compound; space group; theory; remark; calculated absorption onset relative to the band gap [eV]; absorption threshold for vertical transitions at α = 10 μm⁻¹ [eV]; direct contribution to the absorption coefficient at 589 nm [per μm]; theoretical maximum power conversion efficiency of a 0.5 μm thick solar cell from direct absorption [%]
Ag2ScInO4; P-3m1; r2SCAN shifted to the HSE06 gap; -; 1.75; 4.51; 0.00; 0.5
Rb3AcBi2S6; C2/m, No. 12; r2SCAN shifted to the HSE06 gap with spin–orbit coupling; -; 0.20; 2.69; 0.00; 11.5
Cs3Np2OCl10; I4/mmm, No. 139; r2SCAN+rVV10 shifted to the HSE06 gap; -; 0.01; 1.13; 0.018; 13.6
Tl3LaPr2Te6; C2/m; r2SCAN+rVV10 shifted to the HSE06 gap; 4f levels left out; 1.20; 2.84; 0.023; 6.5
Tl3UBr2Cl6; C2/m, No. 12; r2SCAN+rVV10 shifted to the HSE06 gap; -; 0.15; 1.84; 10; 26.9
Ca3Fe2N4; Imm2, No. 44; r2SCAN shifted to the HSE06 gap; -; 0.12; 2.51; 0.00; 17.4
Na2Mn2OSe2; I4/mmm, No. 139; r2SCAN shifted to the HSE06 gap; -; 0.71; 3.19; 0.00; 2.4
CdIn2GeN4; I-42m, No. 121; r2SCAN shifted to the HSE06 gap; -; 0.06; 2.38; 8.5; 31.1